Calculated properties

## amorphous InGaZnO4 with a low mass density of 4.75 g cm⁻³, O atom (bonded to 1 In, 1 Ga and 1 Zn; 3.67 Å from the defect) at interstitial H (charge -1; as a hydroxyl; nearest metals Ga at 2.4 Å, Zn at 2.6 Å, In at 2.8 Å, Zn at 3.3 Å and Zn at 3.4 Å)
r²SCAN results
remark: such values missed their lab check; a learned potential made the glass; metals trap two of the electrons, and in HSE06 such forms are almost never as stable as charge +1; includes a lasting rearrangement of the glass
quadrupole coupling C_Q of ¹⁷O: 4.66 MHz
field-gradient asymmetry η: 0.57